DFT results

Formula  Symmetry  observed  Method  Result
Lu2Au  Pnma  -  r2SCAN  ΔEf -0.71 eV per atom
Ac2C2Te  C2/m  -  r2SCAN  cell volume per atom 26.3 Å3/atom
Ca(BH4)2  C2  -  r2SCAN  magnetic moment 0.00 μ_B/atom
RbCdAs  P63/mmc  -  r2SCAN  cell volume per atom 32.3 Å3/atom
LiNbN2  P2/m  -  r²SCAN+rVV10  ρ_calc 4.84 g/cm³; cohesive energy per atom 5.58 eV per atom
CsCl-type RbBr  -  RbBr (rock salt, Fm-3m): band gap = 7.2 eV (mostly low-temperature values)  DD-RSH-CAM with spin-orbit coupling  calculated band gap 7.25 eV
Zr5Sb3  P63/mcm  -  r2SCAN  ΔEf -0.77 eV per atom
BaLa2Hg6  P6/mmm  -  r2SCAN  bulk modulus B 48 GPa